At the AM05 level, monoclinic Pt4Pd4Zr [Cm, monoclinic] (remark: doubtful: it includes the strain energy of another functional's geometry) shows a formation energy of -0.48 eV/atom.
At the LDA level, CoIn4 [I4/mmm] shows a formation energy of 0.06 eV/atom.
According to r²SCAN, tetragonal NiLiBr4 [I-4, tetragonal] has a formation energy of -0.92 eV/atom.
At the vdW-DF3-opt1 level, trigonal Hf2TiS4Se2 [P-3m1, trigonal] shows a formation energy of -1.51 eV/atom.
At the LDA level, Pb4CdTe5 [R-3m] shows a formation energy of -0.35 eV/atom.
At the r²SCAN+SOC level, orthorhombic Ir6Hf3In2Mg [Immm, orthorhombic] (remark: doubtful: it includes the strain energy of another functional's geometry) shows a formation energy of -0.78 eV/atom.
According to rSCAN, monoclinic AlBrI2 [Cm, monoclinic] (remark: doubtful: it includes the strain energy of another functional's geometry) has a formation energy of -1.08 eV/atom.
At the r²SCAN level, Al2B4As3Sb3 [P3m1] shows a formation energy of 0.03 eV/atom.